With LAK on r2SCAN geometries, we obtain for an H atom (neighbours Ga at 1.66 Å (which has 3 O), In at 2.17 Å (3 O), In at 2.34 Å (5 O); nearest O at 2.54 and 2.73 Å) at an O vacancy holding one H (charge 0; as H on metal; the missing O was bonded to 2 In, 1 Ga and 1 Zn; nearest metals Ga at 1.8 Å, In at 2.0 Å, In at 2.5 Å, Zn at 2.6 Å and In at 3.2 Å) in amorphous InGaZnO4 of low density (5.53 g/cm³) (remark: not checked against measurements; a learned potential made the glass; this form is never the stable one in HSE06) an isotropic ¹H hyperfine coupling of 90 MHz, a principal ¹H hyperfine value (smallest in size) of 83.0 MHz, a principal ¹H hyperfine value (middle in size) of 85.0 MHz and a principal ¹H hyperfine value (largest in size) of 102 MHz.
Calculations on the La–Sc complex (La_Zr–Sc_Hf) in HfZrO4 [Pc] (polar orthorhombic phase, Hf and Zr in alternate (001) planes, charge -1, spin 1/2, about C1 symmetry, nucleus: Sc with 7 O at 2.03 to 2.40 Å, part of the defect, 2.09 Å from the atom with the most spin) with hybrid DFT (HSE06) (remark: transition-metal guests' couplings missed their lab check; this charge is never the stable one) yield an isotropic ⁴⁵Sc hyperfine coupling a of -16.7 MHz and an axial ⁴⁵Sc hyperfine coupling b (A∥ = a + 2b) of 1.17 MHz.
Calculations on interstitial O in amorphous In2O3 (at a site where it rests at charge 0 as a peroxide ion, with O bonded to In at 2.20 Å, In at 2.49 Å, In at 2.58 Å, In at 2.65 Å, and O bonded to In at 2.21 Å, In at 2.27 Å, In at 2.31 Å) with HSE06 (relaxed in HSE06) (remark: a learned potential made the glass; not checked against measurements, and a related check on crystals missed; the RPA puts such levels lower in energy; one site in one model) yield a transition level below conduction band (0/-2) of 0.56 eV.
Calculations on gaseous POF3 (name: phosphoryl fluoride) with binary-encounter-Bethe (BEB) theory on G0W0 levels//ωB97X-D3(BJ) (remark: not checked against measurements) yield an electron energy at the peak of the ionization cross section of 112 eV.
Calculations on a wurtzite Al0.67Sc0.33N(0001) thin-film capacitor with its top and bottom Mo(110) electrodes shorted together (8 cation planes thick, ordered alloy with zigzag chains of the rarer cation, bcc Mo strained to fit the film, abrupt single-domain model, with Ru in place of the metal of the electrode's first plane at its top interface, polarized away from the top interface) with PBEsol on r2SCAN+rVV10 geometries (remark: not checked against measurements; an electrode reconstructed) yield an out-of-plane electric field in the film (negative if it opposes the polarization) of -1.1 MV/cm.
Calculations on Li on Al's site next to interstitial H in wurtzite AlN [P63mc] (charge 0, spin 1/2, about Cs symmetry, nucleus: Al with 4 N at 1.87 to 1.93 Å and 1 Li at 2.62 Å, 1.93 Å from the atom with the most spin) with PBEsol on HSE06 geometries yield a quadrupole coupling eQVzz/h of ²⁷Al of 6.04 MHz and a net spin on the atom (in its Voronoi cell) of 0.002 electrons.
With PBEsol on HSE06 geometries, we obtain for Ni at an interstitial site in α-Al2O3 (charge +1, spin 1/2, about Ci symmetry, nucleus: Al with 6 O at 1.84 to 1.97 Å, 3.67 Å from the atom with the most spin, mean of 2 alike) (remark: the isotropic part lacks core polarization) an isotropic ²⁷Al hyperfine coupling a of 4.75 MHz and an axial ²⁷Al hyperfine coupling b (A∥ = a + 2b) of 0.70 MHz.
With B3LYP-D4/C-PCM with no outer waters, we obtain for the aqueous [As(C3H3O4)2(OH)4]⁻ ion (octahedral, singlet, ligand bound by 2 carboxyl O, protonated at carboxyl O ×2; ligand, in any protonation state: malonate) a highest harmonic wavenumber of 3770 cm-1.
With r2SCAN + one-dimensional multiphonon theory with HSE06 coupling, we obtain for the As–Sb complex (As_Si–Sb_Si) in c-Si (net spin 0 μB at charge +2 and 1 μB at charge +1) (remark: the pair isn't bound at some charges; other routes probably dominate; such values missed their lab check badly, and real capture can be far faster) a direct multiphonon capture cross-section at 300 K (hole capture at charge +1) of 1e-22 cm².
With DFT (r2SCAN), we obtain for an O atom (bonded to 2 In and 2 Zn; 3.93 Å from the defect) at interstitial H (charge +1; as a hydroxyl; nearest metals Zn at 2.4 Å, Zn at 2.4 Å, Zn at 2.6 Å, In at 2.6 Å and In at 2.9 Å) in amorphous indium-zinc oxide (1:3 In:Zn) (remark: not checked against measurements; a learned potential made the glass; without the cell's charged background, about 0.2 eV higher per unit of positive charge; with the core hole its sign may differ) an initial-state O 1s binding-energy shift (relative to its element's mean in the defect-free film) of 0.39 eV and an initial-state O 1s binding-energy shift (relative to the same atom without the defect) of 0.14 eV.
With RPBE on rescaled rev-vdW-DF2 geometries, we obtain for O in-diffusion at the N-terminated ε-TaN(10-11) surface (the most weakly bound atom of an adsorbed layer of 4.8 O atoms/nm² (4 per cell), with the others left on the surface, from its most stable site up to 2.15 Å deep to that 2.15 to 4.3 Å deep) (remark: not checked against measurements; metastable, as a structure with another adatom moved lies lower; the saddle leads to a state with a displaced host atom) an overall barrier (without zero-point energy) of 2.60 eV.
Calculations on a Zn atom (bonded to 4 O at 1.95 to 2.07 Å) in a-InGaZnO (In:Ga:Zn = 3:1:1) (defect-free, quenched sample 5) with DFT (r2SCAN) (remark: such values missed their lab check; a learned potential made the glass; the sign means little, as η is near 1) yield a quadrupole coupling C_Q of ⁶⁷Zn of -17.3 MHz and a field-gradient asymmetry η of 0.97.
Calculations on the Si–Zr complex (Si_Y–Zr_Y) in cubic Y2O3 [Ia-3] (charge +1, spin 1/2, on the Y site with 6 O at a mean 2.28 Å and the Y site with 6 O at a mean 2.28 Å, about C1 symmetry, nucleus: Zr with 6 O at 2.05 to 2.76 Å, part of the defect and with the most spin) with r2SCAN on HSE06 geometries (remark: hardly checked against measurements for such a metal; this charge is never the stable one; the orbital term is left out, and may be large; the isotropic part lacks core polarization; in a test radical the isotropic part was over 25% off the all-electron value) yield an axial ⁹¹Zr hyperfine coupling b (A∥ = a + 2b) of -11.6 MHz.
Calculations on orthorhombic Pca2_1 ZrO2 with Y and Gd on 3.12% and 3.12% of the cation sites and compensating V_O on 1.56% of the O sites (stress-free, one quasi-random Zr30YGdO63 cell, single domain, axis 1 the long one and 3 along the polarization as counted from fluorite) with r2SCAN+rVV10 (remark: not checked against measurements) yield a piezoelectric constant e33 of -1.59 C/m², a piezoelectric constant e31 of -1.33 C/m², a piezoelectric constant e32 of -1.84 C/m², a piezoelectric constant e15 of -0.19 C/m² and a piezoelectric constant e24 of 0.69 C/m².
Calculations on intermediate 1 in the scission of the Si-Ge bond of SiGe (cluster model Si(GeH3)(OH)2-GeH3) by HF in an aqueous medium (2 further explicit waters, etchant at 1 mol/L, associative path; at this point: adduct) with B3LYP-D4/C-PCM yield a Si-Ge distance (bond to the leaving group) of 2.407 Å, a Si-F distance (new bond) of 1.787 Å and an angle between the new bond and the bond to the leaving group of 88 degrees.
Calculations on B on P's site in zinc-blende InP [F-43m] (neutral, 2 unpaired electrons) with HSE06 (partly with r2SCAN force constants) + T-matrix and Boltzmann transport (remark: the same calculation in r2SCAN missed its lab check; leaves out scattering by the defect's spin or reorientation; rough, as it's largely extrapolated to long waves; rough, as its electronic state depends on the k-points) yield a lattice thermal conductivity at 300 K (1e21 defects/cm³) of 4.16 W/(m K).